a NiZr2(101) slab [I4/mcm] (film 4.0 angstroms in thickness) was studied in r2SCAN meta-GGA, where its surface energy per unit area equals 1.81 J/m².
Within DFT (PBEsol), the (100) surface of Ga2AlNAs2 [Imm2] (7.4 Å film) (remark: doubtful: the gap is so narrow that the bands may be crossed or inverted) is found to have a computed lowest direct bandgap of 0.114 eV.